DFT results

When BaSrHfSe4 in Pm is calculated with GGA-PBEsol (remark: doubtful: the cell and its end members may not have kept one structure), the energy relative to the composition-weighted average of Ba2HfSe4 and Sr2HfSe4 in their P21/m forms is 9.831 meV atom⁻¹.
We ran r²SCAN on the (010) surface plane of Au4Sn2Bi3 in No. 12 (6.3 Å slab) and found that its near-Fermi-level density of states (DOS, window half-width ≈ 0.2 eV) is 0.378 states/eV per atom.
We ran N12 on the (010) surface plane of YSc5P6 in No. 12 (5.6 Å slab) (remark: doubtful: it includes the strain energy of another functional's geometry) and found that its surface energy σ is 1.71 J/m^2.
When the (100) surface plane of MoCo3 in No. 59 (6.0 Å slab) is calculated with r2SCAN+rVV10 (remark: doubtful), the electron work function is 4.87 eV.
When the (010) surface plane of Hf3Ni2Zn9 in No. 71 (9.1 Å slab) is calculated with vdW-DF (remark: doubtful: it includes the strain energy of another functional's geometry), the surface energy σ is 1.56 J/m^2.
We ran LDA on Ru incorporated on the Rh sublattice in CrRh2Sn in No. 123 (1 in every 16 substituted) and found that its near-Fermi-level density of states (DOS, window half-width ≈ 0.4 eV) is 0.846 states/eV per atom, its spin polarisation of the electronic states near the Fermi level is 55.92 %, its total spin moment per cell is 27.02 μB and its highest spin magnetic moment among all atomic sites is 3.013 μB.
We ran r²SCAN on YScGa2O6 in No. 147 and found that its mean atomic volume is 11.6 Å³ per atom.
We ran GGA-PBEsol on Ta incorporated on the Ti sublattice (next to 6 Ge, 4 Si, 2 Ti and 2 W) in Ti3WGe4Si4 in No. 3 (1 in every 6 substituted) and found that its substitution energy E_sub is 0.75 eV.
When the (010) surface of Zr5TiZn6 in Cmmm (13.8 Å film) is calculated with HSE, the near-Fermi-level density of states (DOS, window half-width ≈ 0.2 eV) is 0.378 states/eV per atom.
When a neutral O vacancy (site 5 of 8) in TiHf2NbO8 in No. 25 (24-atom simulation cell) is calculated with GGA-PBEsol, the near-Fermi-level density of states (DOS, window half-width ≈ 0.4 eV) is 0.214 states/eV per atom.
We ran r²SCAN on As substituting for Se in YSeF in P63/mmc (1 in 8) and found that its unit-cell edge length a is 3.965 angstrom, its c is 8.111 angstrom, its average bond length at the dopant site (12 nearest neighbors) is 3.077 angstrom and its lattice volume change on a per-atom basis is 0.589 %.
We ran r²SCAN on As incorporated on the C sublattice (site 1 of 4) in SnSi5C4Ge2 in No. 25 (1 in every 16 substituted) and found that its substitution energy E_sub is 0.67 eV.